Simulation summary

compound, system, method, result
bare Cu(111), "reaction SiMe3(NMe2) → SiMe3* + NMe2* (dissociative adsorption), 0.88 nm² cell", r2SCAN+rVV10, "R(Si-N) in the transition-state geometry, bond broken 2.42 Å; minimum possible magnitude of the imaginary frequency at the saddle point 149 cm⁻¹"
α-cristobalite SiO2(101) with 4.9 single silanols per nm², "reaction O-SiH3* + NH3 → O-SiH2(NH2)* + H2 (co-reactant's ligand exchange; following O-H* + SiH3(NiPr2) → O-SiH3* + HNiPr2; the grafted Si is bonded to one O of the surface), 1.63 nm² cell", r2SCAN+rVV10, "transition-state interatomic distance of the Si–N bond made in the reaction 1.86 Å; transition-state interatomic distance of the H–O bond made in the reaction 1.63 Å; transition-state interatomic distance of the H–H bond made in the reaction 0.99 Å; R(N-H) in the transition-state geometry, bond broken 1.06 Å; R(O-H) in the transition-state geometry, bond broken 1.23 Å; R(Si-H) in the transition-state geometry, bond broken 1.96 Å"
clean W(110) surface, "reaction SiH(NMe2)3 → SiH(NMe2)2* + NMe2* (SiH(NMe2)3 = tris(dimethylamino)silane), 1.13 nm² surface unit cell", r2SCAN+rVV10, Si–N separation at the saddle point for the bond that breaks 2.25 Å; lower limit on the imaginary-mode wavenumber at the TS 240 cm⁻¹